First-principles data

Ca2PtSe (calcium platinum selenide) in R-3m was studied in hybrid DFT (HSE06), where its calculated band gap Eg equals 1.39 eV.
Li2PbGeTeS2Se in Cm was studied in DFT (PBEsol), where its mean high-frequency relative permittivity equals 10.23 and its static refractive index n(0) averaged over directions equals 3.199.
intermetallic FePtCu2 in P4mm was studied in DFT (LDA) (remark: doubtful: it includes the strain energy of another functional's geometry), where its formation energy per atom equals 0.02 eV atom⁻¹.
Hf3ZrMo6Cr2 in R3m was studied in DFT (PBEsol), where its longitudinal wave velocity of the polycrystalline aggregate equals 5.255 km s⁻¹, its transverse acoustic velocity vT in polycrystalline form equals 2.511 km s⁻¹ and its Debye temperature from elastic constants equals 328.2 K.
Within DFT (PBEsol), intermetallic MoW3Ir2Ni2 in Fmm2 is found to have a formation energy per atom of -0.13 eV atom⁻¹.
In4C3 in R-3m was studied in MACE-MPA-0 (machine-learned potential), where its formation energy per atom equals 1.04 eV atom⁻¹.
Within DFT (r2SCAN), KTlCl4 (potassium thallium chloride) in I41/a is found to have a formation energy per atom of -1.37 eV atom⁻¹.
Li2AgPSe2S2 in Fmm2 was studied in EV93, where its mean high-frequency relative permittivity equals 5.280 and its static refractive index n(0) averaged over directions equals 2.298.
Within DFT (r2SCAN), intermetallic RuAl2 in Fddd ((100) biaxial strain, ε = -0.5%) is found to have a calculated Eg (direct) of 1.339 eV.
Within LAK, intermetallic VCrW in Fmm2 is found to have a density of states within about 0.4 eV of the Fermi energy of 0.589 states/eV per atom.
Within DFT (LDA), MgTiO3 in Cmcm is found to have an electron effective mass m* of 1.05 m_e.
Within hybrid DFT (HSE06), intermetallic WPtCuZn in F-43m is found to have a volume per atom of 14.3 Å3/atom.